Computed values

rev-vdW-DF2 predicts that CdCl2-type NiCl2 (space group R-3m) (biaxial ε_∥ = +2%, (0001) plane) has a maximum site-projected spin moment of 1.429 μ_B, an energy relative to the unstrained structure of 4.957 meV per atom and a mean in-plane stress σ_∥ (positive = tensile) of 2.265 GPa. As measured, unstrained NiCl2 (CdCl2 type, R-3m) has an ordered moment of 2.11 μB (for Ni). DFT-LDA gives CdI2-type MgI2 (biaxial ε_∥ = -1.2%, (0001) plane) a hole effective mass m_h* harmonically averaged over directions of 0.655 m0.